First-principles data

r2SCAN+rVV10 run on yellow-phase RbSnI3 (Pnma) finished: band centre from the valence band top (filled shells, I 5p) = -2.03 eV
r2SCAN+rVV10 shifted to the HSE06 gap run on C18H34MnN4O14 (P-1) finished: refractive index at 589 nm (at 18° from a) = 1.48, refractive index at 589 nm (at 16° from c) = 1.64, refractive index at 589 nm (at 12° from b) = 1.75
HSE06 run on BaSrFe2O6 (P4/mmm) finished: theoretical band gap = 0.00 eV
r2SCAN run on Ir2Pd3 (R-3m) finished: mean Bader charge (Ir) = 0.02 e, mean Bader charge (Pd) = -0.01 e
r2SCAN+rVV10 run on CaIn2Te4 (I4/m) finished: energy above hull = 92 meV/atom, cohesive energy = 3.26 eV/atom, density = 5.11 g/cm³, formation energy with spin-orbit coupling = -0.753 eV/atom
r2SCAN+rVV10 run on NaCl-type ScSb finished: electrons per atom (filled shells, Sc 3d) = 1.8, band centre from the Fermi level (filled shells, Sc 3d) = -2.21 eV, electrons per atom (filled shells, Sb 5s) = 1.6, band centre from the Fermi level (filled shells, Sb 5s) = -9.36 eV, electrons per atom (filled shells, Sb 5p) = 4.0, band centre from the Fermi level (filled shells, Sb 5p) = -2.53 eV
r2SCAN+rVV10 shifted to the HSE06 gap run on K3SrMg2Cl9 (P-3m1) finished: onset of direct absorption at 1 per μm = 6.55 eV, theoretical onset above band gap = 0.44 eV, onset of direct absorption at 10 per μm = 7.43 eV, direct absorption at 589 nm = 0.00 per μm, efficiency of an ideal solar cell 0.5 μm thick by direct absorption = 0.0 %
r2SCAN + spin-orbit coupling run on SrSn2Cl6·5H2O (C2/c) finished: valence spin splitting = 0.00 meV, valence spin splitting coefficient α = 0.00 eV Å, conduction spin splitting = 0.00 meV, conduction spin splitting coefficient α = 0.00 eV Å
r2SCAN run on Sr2IrPtSn4 (Amm2) finished: permittivity at 633 nm (ε1) = 2.8, permittivity at 633 nm (ε2) = 13
r2SCAN run on BaMg2AgGa (I4mm) finished: mean Bader charge (Ba) = 1.20 e, mean Bader charge (Mg) = 1.30 e, mean Bader charge (Ag) = -1.69 e, mean Bader charge (Ga) = -2.11 e
r2SCAN run on Pd3AgZn (C2/m) finished: states at the Fermi level = 0.32 per eV per atom
r2SCAN+rVV10 run on CsRbNpBr6 (P-31c) finished: mean electron mass = 46.00 electron masses